Computed values

vdW-DF3-opt1 run on orthorhombic AlIn2As3 (space group No. 20), Ge_As center (next to 2 Al and 2 In), substituted fraction x = 1/12 (remark: doubtful: it includes the strain energy of another functional's geometry) finished: substitution energy = 1.35 eV
r2SCAN run on orthorhombic PdSc3O (space group No. 63), S_O center, substituted fraction x = 1/6 finished: substitution energy = 2.81 eV
WC run on hexagonal Mo4Zr9O3 (space group No. 194), Ta_Zr center (14-fold site), substituted fraction x = 1/18 (remark: doubtful: it includes the strain energy of another functional's geometry) finished: substitution energy = 0.74 eV
LDA run on ε-FeSi-type nickel monosilicide, Fe_Ni center, substituted fraction x = 1/16 (remark: doubtful: it includes the strain energy of another functional's geometry) finished: substitution energy = -0.82 eV
AM05 run on tetragonal AlRh6V (space group No. 123), Cu_Rh center (site 2 of 2), substituted fraction x = 1/24 (remark: doubtful: it includes the strain energy of another functional's geometry) finished: substitution energy = 0.45 eV
rMS-RPBEl run on hexagonal TlHf2C (space group No. 194), In_Tl center, substituted fraction x = 1/8 (remark: doubtful: it includes the strain energy of another functional's geometry) finished: substitution energy = -0.27 eV
SevenNet-l3i5+D3(BJ) (machine-learned potential) run on monoclinic Hf3Sr2S8 (space group No. 12), Se_S center (site 2 of 3), substituted fraction x = 1/16 finished: substitution energy = 0.54 eV
PBEsol run on fluorite-type In2Au, Ge_Au center, substituted fraction x = 1/8 (remark: doubtful) finished: substitution energy = 1.11 eV
PBEsol run on tetragonal V4N3 (space group No. 139), Fe_V center (5-fold site), substituted fraction x = 1/20 finished: substitution energy = 2.30 eV
r2SCAN run on triclinic Nb2Ta8C5 (space group No. 2), Ti_Ta center (site 1 of 4), substituted fraction x = 1/16 finished: substitution energy = -0.22 eV
PET-OMat-S (machine-learned potential) run on tetragonal Al2Ni3PdHf2 (space group No. 115), Fe_Ni center (site 2 of 3), substituted fraction x = 1/12 finished: substitution energy = 0.54 eV
SOGGA11 run on tetragonal SnCuPd2 (space group No. 123), Pb_Sn center, substituted fraction x = 1/8 (remark: doubtful: it includes the strain energy of another functional's geometry) finished: substitution energy = 0.86 eV
SG4 run on LiNbO3-type ZnTiO3 (space group R3c), Pb substituting for Ti, 1 in 8 finished: substitution energy = 6.98 eV
MACE-MPA-0 (machine-learned potential) run on VW2B2 (space group P4/mbm), Ti substituting for V, 1 in 6 finished: substitution energy = -0.18 eV
optB88-vdW run on CaSnO3 (space group R-3), Ba substituting for Ca, 1 in 6 (remark: doubtful: it includes the strain energy of another functional's geometry) finished: substitution energy = 0.83 eV
r2SCAN run on Sc4Sb3Te (space group Cmmm), In substituting for Sc (next to 5 Sb and 1 Te), 1 in 16 finished: substitution energy = 2.84 eV
PBEsol run on β-mercury tetraborate, Al_Hg center, substituted fraction x = 1/4 finished: substitution energy = -3.55 eV
PBEsol run on monoclinic Zn8Cu3Ca3 (space group No. 12), Ga_Zn center (5-fold site), substituted fraction x = 1/16 finished: substitution energy = -0.36 eV
AM05 run on tetragonal CdBeSi2As4 (space group No. 82), Al_Cd center, substituted fraction x = 1/4 (remark: doubtful: it includes the strain energy of another functional's geometry) finished: substitution energy = 0.21 eV
PET-MAD-S 1.6 (machine-learned potential) run on WC-type zirconium monotelluride, Pb_Zr center, substituted fraction x = 1/18 finished: substitution energy = 2.69 eV
LDA run on trigonal TiWC2 (space group No. 157), Ta_Ti center (3-fold site), substituted fraction x = 1/9 (remark: doubtful: it includes the strain energy of another functional's geometry) finished: substitution energy = 0.01 eV
r2SCAN run on trigonal Mo3V8Ti (space group No. 156), Ta_V center (site 1 of 4), substituted fraction x = 1/24 finished: substitution energy = 0.56 eV
r2SCAN+SOC run on trigonal ZrHf2C2N (space group No. 156), Nb_Hf center (next to 3 C and 3 N), substituted fraction x = 1/8 finished: substitution energy = 1.33 eV
PET-OMAD-S (machine-learned potential) run on fluorite-type In2Pt, W_Pt center, substituted fraction x = 1/8 finished: substitution energy = 4.51 eV
PBEsol run on Cu2Sb-type manganese aluminum germanide (space group No. 129), Ti_Mn center, substituted fraction x = 1/8 finished: substitution energy = -0.26 eV
PET-OMat-S (machine-learned potential) run on orthorhombic AlGa6P4As3 (space group No. 44), Si_P center (site 2 of 4), substituted fraction x = 1/8 finished: substitution energy = 1.43 eV
r2SCAN run on orthorhombic Ag10LaSr (space group No. 47), Zn_Ag center (site 2 of 5), substituted fraction x = 1/20 finished: substitution energy = -0.11 eV
r2SCAN run on tetragonal CdMgRb2F6 (space group No. 123), Zn_Cd center, substituted fraction x = 1/4 finished: substitution energy = -0.52 eV
BEEF-vdW run on austenite (elemental iron), Cd_Fe center, substituted fraction x = 1/27 finished: substitution energy = 1.22 eV
PET-OMat-S+D3(BJ) (machine-learned potential) run on t-hafnium(IV) oxide, Gd_Hf center, substituted fraction x = 1/8 finished: substitution energy = 2.37 eV
r2SCAN+SOC run on Ba2Zn4In3Sn (space group P-4m2), Al substituting for Zn (site 2 of 3), 1 in 16 finished: substitution energy = -0.04 eV
r2SCAN run on WAl12 (space group Im-3), Pb substituting for W, 1 in 4 (remark: doubtful) finished: substitution energy = 3.90 eV